Simulation summary

Q: What does DFT (r2SCAN) give for bulk BP (F-43m) in which Ge substitutes for 6.25% of the P (N_Ge = 2.7×10²¹ cm⁻³) (regularly spaced neutral dopants, constrained to the pristine r2SCAN cell) (remark: not checked against measurements)?
A: The mean linear lattice strain if the cell were freed is 0.317 %, the linear lattice strain per dopant density is 1.18 Å³ and the calculated change in the band gap from the dopants' lattice strain alone is 0.013 eV.

Q: What does DFT (r2SCAN) give for Te-site-doped ZnTe (F-43m) with 5.6×10²⁰ N atoms per cm³ (3.12% of that sublattice) (ordered neutral dopants, lattice constants fixed at pristine r2SCAN+rVV10 values) (remark: not checked against measurements)?
A: The mean linear lattice strain if the cell were freed is -0.843 %, the linear lattice strain per dopant density is -15.16 Å³ and the calculated change in the band gap from the dopants' lattice strain alone is 0.130 eV.

Task: estimate the DFT (r2SCAN) result for MgZnO2 (Pmc21) with Sn on 6.25% of the Zn sites (1.3×10²¹ cm⁻³) (ordered alloy, periodic array of neutral dopants, at the undoped r2SCAN lattice) (remark: not checked against measurements).
Answer: mean linear lattice strain if the cell were freed 0.471 %, lattice strain along a if the cell were freed 0.274 %, lattice strain along b if the cell were freed 0.418 %, lattice strain along c if the cell were freed 0.723 %, linear lattice strain per dopant density 3.56 Å³ and calculated change in the band gap from the dopants' lattice strain alone -0.051 eV

Q: What does DFT (r2SCAN) give for Al-site-doped AlP (F-43m) with 7.6×10²⁰ Mg atoms per cm³ (3.12% of that sublattice) (regularly spaced neutral dopants, constrained to the pristine r2SCAN cell) (remark: not checked against measurements)?
A: The mean linear lattice strain if the cell were freed is 0.181 %, the linear lattice strain per dopant density is 2.37 Å³ and the calculated change in the band gap from the dopants' lattice strain alone is 0.010 eV.

Q: What does DFT (r2SCAN) give for substitutionally W-doped MgZnO2 (Pmc21, 12.5% of Zn sites, 2.6×10²¹ cm⁻³) (ordered alloy, periodic array of neutral dopants, at the undoped r2SCAN lattice, site symmetry m) (remark: not checked against measurements; the host is distorted throughout the cell; another form is close in energy, and other methods may prefer it)?
A: The mean linear lattice strain if the cell were freed is 0.654 %, the lattice strain along a if the cell were freed is 0.809 %, the lattice strain along b if the cell were freed is -0.202 %, the lattice strain along c if the cell were freed is 1.354 %, the linear lattice strain per dopant density is 2.47 Å³ and the calculated change in the band gap from the dopants' lattice strain alone is -0.063 eV.

Task: estimate the DFT (r2SCAN) result for α-Ga2O3 (R-3c) doped with Mo on 6.25% of the Ga sites (2.6×10²¹ cm⁻³) (regularly spaced neutral dopants, constrained to the pristine r2SCAN cell) (remark: not checked against measurements).
Answer: mean linear lattice strain if the cell were freed 0.557 %, lattice strain along c if the cell were freed 0.510 %, lattice strain perpendicular to c if the cell were freed 0.580 %, linear lattice strain per dopant density 2.15 Å³ and calculated change in the band gap from the dopants' lattice strain alone -0.188 eV

Q: What does r2SCAN+rVV10 give for W-doped 2H-MoS2 (P63/mmc) with 4.17% of Mo sites substituted (7.7×10²⁰ cm⁻³) (layered crystal in bulk form, ordered neutral dopants, lattice vectors from the r2SCAN+rVV10-relaxed undoped crystal) (remark: not checked against measurements)?
A: The mean linear lattice strain if the cell were freed is 0.004 %, the lattice strain along c if the cell were freed is 0.008 %, the lattice strain perpendicular to c if the cell were freed is 0.002 %, the linear lattice strain per dopant density is 0.05 Å³ and the calculated change in the band gap from the dopants' lattice strain alone is 0.000 eV.

Task: estimate the r2SCAN+rVV10 result for HfS2 (P-3m1) with N replacing 5.56% of the S atoms, i.e. 1.7×10²¹ N atoms per cm³ (layered crystal in bulk form, ordered neutral dopants, lattice vectors from the r2SCAN+rVV10-relaxed undoped crystal) (remark: not checked against measurements).
Answer: mean linear lattice strain if the cell were freed -0.862 %, lattice strain along c if the cell were freed -1.848 %, lattice strain perpendicular to c if the cell were freed -0.369 %, linear lattice strain per dopant density -5.21 Å³ and calculated change in the band gap from the dopants' lattice strain alone -0.109 eV

Task: estimate the DFT (r2SCAN) result for Zr-doped MgZnO2 (Pmc2₁) with 3.12% of the Mg sites replaced by Zr (6.6×10²⁰ cm⁻³) (chemically ordered alloy, periodic neutral impurities, r2SCAN lattice of the undoped host) (remark: not checked against measurements).
Answer: mean linear lattice strain if the cell were freed 0.375 %, lattice strain along a if the cell were freed 0.500 %, lattice strain along b if the cell were freed 0.396 %, lattice strain along c if the cell were freed 0.229 %, linear lattice strain per dopant density 5.66 Å³ and calculated change in the band gap from the dopants' lattice strain alone -0.031 eV

Task: estimate the DFT (r2SCAN) result for InN (space group P6_3mc) doped with 4.5×10²⁰ cm⁻³ of Se replacing 1.39% of the N atoms (regularly spaced neutral dopants, constrained to the pristine r2SCAN cell) (remark: not checked against measurements).
Answer: mean linear lattice strain if the cell were freed 0.329 %, lattice strain along c if the cell were freed 0.392 %, lattice strain perpendicular to c if the cell were freed 0.297 % and linear lattice strain per dopant density 7.38 Å³

Q: What does DFT (r2SCAN) give for CdTe (F-43m) with P on 6.25% of the Te sites (9.0×10²⁰ cm⁻³) (periodic array of neutral dopants, at the undoped r2SCAN+rVV10 lattice) (remark: not checked against measurements)?
A: The mean linear lattice strain if the cell were freed is -0.700 %, the linear lattice strain per dopant density is -7.75 Å³ and the calculated change in the band gap from the dopants' lattice strain alone is 0.068 eV.

Task: estimate the DFT (r2SCAN) result for BAs (F-43m) with S on 6.25% of the As sites (2.3×10²¹ cm⁻³) (periodic array of neutral dopants, at the undoped r2SCAN lattice) (remark: not checked against measurements).
Answer: mean linear lattice strain if the cell were freed -0.307 %, linear lattice strain per dopant density -1.35 Å³ and calculated change in the band gap from the dopants' lattice strain alone -0.010 eV

Task: estimate the DFT (r2SCAN) result for Sb-site-doped AlSb (F-43m) with 2.7×10²⁰ Te atoms per cm³ (1.56% of that sublattice) (ordered neutral dopants, lattice constants fixed at pristine r2SCAN+rVV10 values) (remark: not checked against measurements).
Answer: mean linear lattice strain if the cell were freed -0.007 %, linear lattice strain per dopant density -0.24 Å³ and calculated change in the band gap from the dopants' lattice strain alone 0.000 eV

Task: estimate the DFT (r2SCAN) result for In-site-doped InAs (F-43m) with 5.6×10²⁰ Ga atoms per cm³ (3.12% of that sublattice) (ordered neutral dopants, lattice constants fixed at pristine r2SCAN+rVV10 values) (remark: not checked against measurements).
Answer: mean linear lattice strain if the cell were freed -0.222 %, linear lattice strain per dopant density -4.00 Å³ and calculated change in the band gap from the dopants' lattice strain alone 0.037 eV

Q: What does DFT (r2SCAN) give for As-site-doped AlAs (F-43m) with 6.8×10²⁰ Se atoms per cm³ (3.12% of that sublattice) (regularly spaced neutral dopants, constrained to the pristine r2SCAN cell) (remark: not checked against measurements)?
A: The mean linear lattice strain if the cell were freed is -0.039 %, the linear lattice strain per dopant density is -0.57 Å³ and the calculated change in the band gap from the dopants' lattice strain alone is -0.002 eV.

Q: What does DFT (r2SCAN) give for In-site-doped InSb (F-43m) with 9.0×10²⁰ Sn atoms per cm³ (6.25% of that sublattice) (ordered neutral dopants, lattice constants fixed at pristine r2SCAN+rVV10 values) (remark: not checked against measurements; rough, as the carriers share unlike valleys)?
A: The mean linear lattice strain if the cell were freed is 0.317 %, the linear lattice strain per dopant density is 3.51 Å³ and the calculated change in the band gap from the dopants' lattice strain alone is -0.058 eV.

Q: What does DFT (r2SCAN) give for Al-site-doped AlP (F-43m) with 3.8×10²⁰ Be atoms per cm³ (1.56% of that sublattice) (regularly spaced neutral dopants, constrained to the pristine r2SCAN cell) (remark: not checked against measurements)?
A: The mean linear lattice strain if the cell were freed is -0.125 %, the linear lattice strain per dopant density is -3.28 Å³ and the calculated change in the band gap from the dopants' lattice strain alone is -0.007 eV.

Task: estimate the DFT (r2SCAN) result for ZnSe (F-43m) with P on 3.12% of the Se sites (6.9×10²⁰ cm⁻³) (periodic array of neutral dopants, at the undoped r2SCAN lattice) (remark: not checked against measurements).
Answer: mean linear lattice strain if the cell were freed -0.140 %, linear lattice strain per dopant density -2.04 Å³ and calculated change in the band gap from the dopants' lattice strain alone 0.018 eV

Q: What does DFT (r2SCAN) give for In-site-doped InAs (F-43m) with 2.8×10²⁰ Sc atoms per cm³ (1.56% of that sublattice) (ordered neutral dopants, lattice constants fixed at pristine r2SCAN+rVV10 values) (remark: not checked against measurements)?
A: The mean linear lattice strain if the cell were freed is 0.002 %, the linear lattice strain per dopant density is 0.06 Å³ and the calculated change in the band gap from the dopants' lattice strain alone is 0.000 eV.

Q: What does r2SCAN+rVV10 give for Zr-doped 2H-MoS2 (P63/mmc) with 4.17% of Mo sites substituted (7.7×10²⁰ cm⁻³) (layered crystal in bulk form, ordered neutral dopants, lattice vectors from the r2SCAN+rVV10-relaxed undoped crystal) (remark: not checked against measurements)?
A: The mean linear lattice strain if the cell were freed is 0.132 %, the lattice strain along c if the cell were freed is -1.032 %, the lattice strain perpendicular to c if the cell were freed is 0.714 %, the linear lattice strain per dopant density is 1.72 Å³ and the calculated change in the band gap from the dopants' lattice strain alone is -0.068 eV.

Q: What does DFT (r2SCAN) give for Zn2SnO4 (P4122) doped with 3.1×10^21 cm^-3 Si on Sn sites (25% substitution) (regularly spaced neutral dopants, constrained to the pristine r2SCAN cell) (remark: not checked against measurements)?
A: The mean linear lattice strain if the cell were freed is -1.338 %, the lattice strain along c if the cell were freed is -1.565 %, the lattice strain perpendicular to c if the cell were freed is -1.225 %, the linear lattice strain per dopant density is -4.34 Å³ and the calculated change in the band gap from the dopants' lattice strain alone is 0.173 eV.

Q: What does DFT (r2SCAN) give for GaAlAs2 (P-4m2) with Mg on 12.5% of the Ga sites (1.4×10²¹ cm⁻³) (ordered alloy, periodic array of neutral dopants, at the undoped r2SCAN lattice) (remark: not checked against measurements)?
A: The mean linear lattice strain if the cell were freed is 0.316 %, the lattice strain along c if the cell were freed is 0.315 %, the lattice strain perpendicular to c if the cell were freed is 0.317 %, the linear lattice strain per dopant density is 2.31 Å³ and the calculated change in the band gap from the dopants' lattice strain alone is -0.030 eV.

Task: estimate the DFT (r2SCAN) result for GaN (P63mc) with Hf on 2.78% of the Ga sites (1.2×10²¹ cm⁻³) (periodic array of neutral dopants, at the undoped r2SCAN lattice) (remark: not checked against measurements).
Answer: mean linear lattice strain if the cell were freed 0.478 %, lattice strain along c if the cell were freed 0.441 %, lattice strain perpendicular to c if the cell were freed 0.497 %, linear lattice strain per dopant density 3.92 Å³ and calculated change in the band gap from the dopants' lattice strain alone -0.094 eV

Q: What does DFT (r2SCAN) give for bulk AlP (F-43m) in which S substitutes for 6.25% of the P (N_S = 1.5×10²¹ cm⁻³) (regularly spaced neutral dopants, constrained to the pristine r2SCAN cell) (remark: not checked against measurements)?
A: The mean linear lattice strain if the cell were freed is -0.198 %, the linear lattice strain per dopant density is -1.30 Å³ and the calculated change in the band gap from the dopants' lattice strain alone is -0.011 eV.